1. Lu3TlB in Pm-3m: DFT-r2SCAN atomic volume 23.3 Å³ per atom
2. TlReO₄ (thallium perrhenate) in Cmcm, No. 63: DFT-r2SCAN density 6.18 g/cm^3, signed distance to the hull of all other phases (positive above) 34 meV per atom, cohesive energy 5.13 eV atom⁻¹; vs measured: TlReO4 (phase not stated): density 6.89 g/cm³